{"compound": "orthorhombic CaSi2Se5", "space_group": "Cmce", "method": "DFT-HSE06", "computed least direct gap [eV]": 2.81}